Simulation summary

compound, space group, case, theory, remark, result
4H-SiC, -, "silicon-oxygen pair (Si_C–O_C), 4H polytype, charge +1, spin 1/2, on the hexagonal site of C and the quasi-cubic site of C, about Cs symmetry, nucleus: Si with 3 C at 1.87 Å, with the most spin", DFT-HSE06, this charge is never the stable one, spin density integrated over the atom's Voronoi cell 0.477 electrons; site-projected net spin of s character (PAW sphere) 0.045 electrons; site-projected net spin of p character (PAW sphere) 0.194 electrons; d-projected spin magnetization within the atom's PAW sphere 0.001 electrons
tungsten thermal ALD on the W(110) surface by alternating W(CH₃)₆ and O₂ pulses, -, "doses: 10 Pa for 2 s then 100 Pa for 10 s, with 5 s purges", a mean-field microkinetic model on rev-vdW-DF2 (worse than guessing on published processes), "this model missed its lab check; the growth of metal is probably false, as such processes give oxides; the model has no sink for the precursor's carbon, so any that stays limits growth; saturation is unsure, as dense layers rebuild the surface; rests on which adsorbates are assumed to crowd each other; the precursor may go on decomposing, so the real window may end far lower; the film may be impure", minimum ALD-window substrate temperature (50–400 °C scanned) 175 °C
"In-Ga-Zn oxide (amorphous, 1:4:1 metal atomic ratio)", -, "Ga atom (bonded to 4 O; 2.67 Å from the defect) at interstitial H (charge -1; as a hydroxyl; nearest metals Ga at 2.5 Å, Zn at 2.5 Å, Ga at 2.5 Å, Ga at 2.5 Å and Ga at 2.7 Å)", HSE06 on r2SCAN geometries, "such values missed their lab check; a learned potential made the glass; metals trap two of the electrons, and in HSE06 such forms are almost never as stable as charge +1; includes a lasting rearrangement of the glass", ⁷¹Ga NMR quadrupolar coupling parameter C_Q 16.8 MHz
PF2 adsorbed on Mo/Si-terminated tetragonal MoSi2(110), -, -, rev-vdW-DF2, "some starts fell apart, so it may be short-lived", "net Bader charge of the adsorbate -0.71 e; ΔWF on adsorption, 1.25 nm² per adsorbate 0.37 eV; highest harmonic wavenumber of the adsorbate 758 cm⁻¹"
hafnon (HfSiO₄), -, "phosphorus-lanthanum pair (P_Si–La_Hf), charge +1, spin 1/2, about C2v symmetry, nucleus: O with 1 Si at 1.62 Å, 1 Hf at 2.15 Å and 1 La at 2.43 Å, with the most spin, mean of 2 alike", r2SCAN on HSE06 geometries, not a gapped ground state in this method, ¹⁷O C_Q 2.86 MHz; spin density integrated over the atom's Voronoi cell 0.114 electrons
bare germanium (001) surface with a 2×1 reconstruction, -, "band of the wag of AsH2 bonded to Ge (one mode per cell) at the reacting site after the step AsH3(g) → AsH2* + H* (at the two atoms of one dimer (bare Ge and bare Ge)), 2.6 nm² cell", DFT-PBEsol, not checked against measurements; the product may have lower forms, IR band intensity per simulation cell (electric field along the surface normal) 3.0 km/mol
bare α-Al2O3(1-102), -, "ordered monolayer of the amine C4H11N (R-NH2 → RNH2*, R = butyl), 2.74 molecules per nm², 2 per cell", optB88-vdW on rev-vdW-DF2 geometries, not checked against measurements, "average reaction energy per adsorbate (uncoated surface and gas as reference, negative = favourable) -2.23 eV"
La₂Si₂O₇ with an amorphous structure, -, "one triplet O2 molecule, at one cell's bottleneck, in a ring of 2 La, 2 Si and 4 O atoms, centred 2 Å from the nearest atom of the undisturbed glass, closest contact O to O 2.37 Å, at the transition state", r2SCAN+rVV10, a learned potential made the glass; bonds of the glass change; the search can miss sites where the gas takes an electron or reacts; a lower path may be missing, "harmonic vibrational frequency of the guest's highest mode with the glass atoms frozen 1430 cm⁻¹; 2nd highest harmonic normal-mode frequency of the gas species with the glass network fixed 350 cm⁻¹; 3rd highest harmonic normal-mode frequency of the gas species with the glass network fixed 290 cm⁻¹; guest harm. vib. freq. (4th highest, glass fixed) 250 cm⁻¹; guest harm. vib. freq. (5th highest, glass fixed) 230 cm⁻¹"
"SiO₂(101) (α-cristobalite, 4.9 single silanols/nm²)", -, "reaction O-W(NtBu)2(NMe2)* + H2 → O-WH(NtBu)2* + HNMe2 (co-reactant's ligand exchange; following O-H* + W(NtBu)2(NMe2)2 → O-W(NtBu)2(NMe2)* + HNMe2; the grafted W is bonded to one O of the surface), 1.63 nm² cell", r2SCAN+rVV10, charges from the smooth valence density, QTAIM charge on the reacting W atom at the transition state 2.50 e; QTAIM charge on the reacting N atom at the transition state -1.25 e
zinc-blende InP, F-43m, "C on P's site next to P on In's site, charge -1, C3v symmetry", PBEsol at r2SCAN's lattice, -, "P–C bond length at the defect (64-site supercell, single k-point) 1.773 Å"
1T-HfS₂, No. 164, barium substitutional on hafnium (Ba_Hf), DD-RSH-CAM, -, distance between Ba and its nearest neighbor S in the +2 charge state 3.08 Å; displacement of Ba from the lattice site in charge state +2 2.00 Å; distance between Ba and its nearest neighbor S in the 0 charge state 2.87 Å; displacement of Ba from the lattice site in charge state 0 1.78 Å; distance between Ba and its nearest neighbor S in the -2 charge state 2.76 Å; displacement of Ba from the lattice site in charge state -2 1.32 Å
gaseous CoF(iPr-amd), -, "name: (N,N'-diisopropylacetamidinato)fluorocobalt", ωB97M-V//ωB97X-D3(BJ), "not checked against measurements; not a one-electron transition, so may not be a spectrum's first strong band", vertical ionization potential 7.75 eV
"bcc Mo Σ9 (114)[1-10] symmetric tilt grain boundary, Ru diffusion", -, -, RPBE, the same calculation in r2SCAN missed its lab check, energy change on segregation from the lowest-energy site in bulk Mo (negative if energetically favourable) -1.06 eV
wurtzite AlN, -, "vacancy-yttrium pair (V_Al–Y_Al), charge -1, spin 1, about Cs symmetry, nucleus: Y with 5 N at 2.10 to 2.59 Å, part of the defect, 4.19 Å from the atom with the most spin", PBEsol on HSE06 geometries, the isotropic part lacks core polarization, ⁸⁹Y isotropic hyperfine coupling constant 1.30 MHz; anisotropic ⁸⁹Y hyperfine parameter b (A∥ = a + 2b) -1.18 MHz
a-InGaZnO₄ with 6.9 surface OH sites per nm², -, "band of the O-H stretch of weakly hydrogen-bonded OH bonded to two Zn (one mode per cell) at the reacting site after the step O-AlCl2* + H2O → O-AlCl(OH)* + HCl (earlier: AlCl3 monomer binds at O-H and loses Cl as HCl), 1.2 nm² cell", DFT-PBEsol, "not checked against measurements; one small patch, and a learned potential made the glass; the product may have lower forms", IR band intensity per simulation cell (electric field along the surface normal) 16 km/mol
ferroelectric orthorhombic (Pca2_1) Hf₀.₅Zr₀.₅O₂(111) sandwiched between short-circuited Ir(111) electrodes, -, "6 cation planes thick, ordered alloy, fcc Ir strained to fit the film, abrupt single-domain model, polarization counted from cubic fluorite, with 1/2 H added for each outermost cation at its top interface, at the bottom electrode", PBEsol with a finer k-mesh on r2SCAN+rVV10 geometries, the same calculation in r2SCAN+rVV10 missed its lab check; includes any change in the interface's bonding, switching-induced shift of the electron injection barrier (P away from minus toward the electrode) -0.15 eV
interstitial O in amorphous In-Ga-Zn-O with an In:Ga:Zn atomic ratio of 1:2:1, -, "at a site where it rests at charge 0 as a peroxide ion, with O bonded to Ga at 1.91 Å, Zn at 1.94 Å, and O bonded to Ga at 1.87 Å", DFT-r2SCAN, "a learned potential made the glass; not checked against measurements, and a related check on crystals missed; a single hole may be bound too weakly; one site in one model; includes a lasting rearrangement of the glass", effective U parameter (correlation energy) 0.16 eV
gaseous IrOCl(CO)2, -, -, PW6B95-D3(BJ)//ωB97X-D3(BJ), a ground state's spin is unsure; strong spin-orbit coupling is left out, singlet–triplet splitting E(S) − E(T) 11.7 kJ mol⁻¹
mono-Cl-terminated Si(100)-(2×1) (one Cl bonded to each dimer atom), -, "etch step (*Si)SiCl3 + F(g) → *Si• + SiCl3F(g) (F• breaking the last Si-Si back bond; once the site has reacted with 2 Cl2), 1.18 nm² cell", r2SCAN+rVV10, not checked against measurements; includes the strain of a crowded layer, "reaction energy from the separated reactants to the separated products -6.43 eV; reaction energy with products still adsorbed, relative to the separated reactants -6.74 eV; E_des of the gaseous product 0.31 eV"
arsenic-doped CdTe (F-43m) with a dopant concentration of 9.0×10²⁰ atoms/cm³ (6.25% of the tellurium replaced), -, "periodic array of neutral dopants, at the undoped r2SCAN+rVV10 lattice, no spin-orbit coupling", TASK on r2SCAN geometries, not checked against measurements, "depth of the Fermi level below the VBM (pristine host, same hole density, compensating jellium) 0.198 eV"
"EtSH adsorbed on bare tetragonal SrTiO3(001), SrO-ended", -, "coverage 0.83 per nm², intact", r2SCAN+rVV10, "not checked against measurements; the real surface's reconstruction is left out; at best metastable, as a reacted form is lower in r2SCAN+rVV10", adsorption energy E_ads (negative = exothermic) -0.67 eV
aqueous cleavage of the Si-Si bond of SiH(NH2)2-SiH3 (a cluster model of silicon-rich nitride) by F⁻, -, "3 further explicit waters, etchant at 1 mol/L, associative path", LC-ωPBE-D3(BJ)/SMD//B3LYP-D4, this method missed its lab check, Gibbs free energy barrier at 25 °C (largest rise from the reactants or any preceding minimum) 76.8 kJ mol⁻¹; log10 of the reaction rate per bond in 1/s from the Eyring equation at 25 °C with 1 M etchant -0.7
"In-Ga-Zn oxide (amorphous, 10:1:1 metal atomic ratio)", -, "O atom (bonded to 2 In and 2 Zn; 2.93 Å from the defect) at an O vacancy (charge +2; the missing O was bonded to 2 In and 2 Zn; nearest metals Zn at 2.2 Å, In at 2.3 Å, In at 2.5 Å, Zn at 2.5 Å and In at 3.4 Å)", LAK on r2SCAN geometries, such values missed their lab check; a learned potential made the glass, C_Q(¹⁷O) -1.90 MHz
Au on Ti's site in amorphous Ti42Si8N50, -, mean over sites, RPBE on r2SCAN geometries, not checked against measurements; a learned potential made the glass; some hops don't start from their lowest state; only 1 site gave a value; sites were chosen for an easy hop of the host's atom, E_bind to an adjacent Ti vacancy (> 0 for attraction) -0.46 eV
uncovered GaN (10-10) crystal face, -, "etch step *GaBr + HBr(g) → *GaBr-Br + H (on 1 N), where Br is shared with Ga (HBr splitting its H-Br bond; once the site has reacted with 1 HBr), 0.99 nm² cell", r2SCAN+rVV10, -, "energy of the highest occupied state of the initial slab, referenced to vacuum -6.33 eV; slab conduction band minimum (CBM) including surface states, relative to vacuum, before reaction -4.34 eV"
Ti-doped 3C-SiC (F-43m) with 3.12% of the C sites substituted (1.5×10²¹ cm⁻³), -, "periodic array of neutral dopants, at the undoped r2SCAN lattice, site symmetry 3m, no spin-orbit coupling", LAK on r2SCAN geometries, not checked against measurements, "VBM shift upon doping, with host-core alignment -0.232 eV; VBM spectral weight 76 %; proportion of the VBM wavefunction residing on Ti 4.1 %"
α-Ga₂O₃, -, "sulfur substitutional on oxygen (S_O), neutral, 1e20 defects/cm³", r2SCAN + T-matrix and Boltzmann transport, this method missed its lab check, mean defect-induced phonon scattering rate at 1.5 THz 1.1 ns⁻¹; mean defect-induced phonon scattering rate at 2 THz 4.3 ns⁻¹; mean defect-induced phonon scattering rate at 3 THz 80 ns⁻¹; mean defect-induced phonon scattering rate at 4 THz 89 ns⁻¹; mean defect-induced phonon scattering rate at 6 THz 78 ns⁻¹; mean defect-induced phonon scattering rate at 8 THz 120 ns⁻¹
bare (110)-oriented RuO₂ surface, -, "ordered monolayer of the alcohol C8H18O (R-OH → RO* + H*, R = octyl, H* on a surface anion), 5.1 molecules per nm², 2 per cell", optB88-vdW on rev-vdW-DF2 geometries, "this kind of calculation missed its lab check; r2SCAN+rVV10's magnetism here may be an artefact; such changes were mostly too negative; noisy by about 0.05 eV; protons moved, so the layer isn't quite the equation's product; without spin, though the layer may be magnetic", coating-induced work function change -1.37 eV
amorphous ternary oxide containing gallium and zinc in a mole ratio of 1 to 1, -, "O atom (bonded to 2 Ga and 1 Zn; 3.07 Å from the defect) at an O vacancy (charge 0; the missing O was bonded to 2 Ga and 1 Zn; nearest metals Ga at 1.2 Å, Ga at 1.7 Å, Zn at 2.7 Å, Ga at 3.1 Å and Zn at 3.3 Å)", DFT-r2SCAN, not checked against measurements; a learned potential made the glass; with the core hole its sign may differ, "initial-state O 1s core-level shift (CLS) from the mean O binding energy in the defect-free film -0.27 eV; O 1s binding energy shift in the initial-state approximation, relative to the same atom without the defect -0.12 eV"
TaN, P-6m2, "interstitial Cl, most stable site, Cl takes a site of N and pushes that atom out, Cl next to 6 Ta and 4 N, host N displaced off the lattice sites", DFT-r2SCAN, -, "Cl LVM energy (lowest of 3 modes, fixed host) 50 meV; intermediate ħω of the three localized Cl modes in a rigid host lattice 57 meV; highest Cl vibrational frequency ħω in the rigid-lattice approximation 60 meV"
clean Pt(111) single-crystal surface, -, "ordered monolayer of the phosphonic acid C6H7O3P (R-PO(OH)2 → RPO3H* + ½ H2, R = phenyl), 5 molecules per nm², 2 per cell", optB88-vdW on rev-vdW-DF2 geometries, not checked against measurements; includes a rearrangement of the surface, "average reaction energy per adsorbate (uncoated surface and gas as reference, negative = favourable) -1.43 eV"
the reaction TiCpCl3* + Si* → TiCpCl2* + SiCl* on Si/Ti-terminated Ti5Si3(0001), -, -, harmonic transition-state theory on optB88-vdW//rev-vdW-DF2, the same calculation in rev-vdW-DF2 missed its lab check on barriers; the program warned about an electronic state, "log10 of the forward rate constant in s⁻¹ at 200 °C, per site at unit coverages -3.8; log10 of the forward rate constant in s⁻¹ at 300 °C, per site at unit coverages -1.0; log10 of the forward rate constant in s⁻¹ at 400 °C, per site at unit coverages 1.0"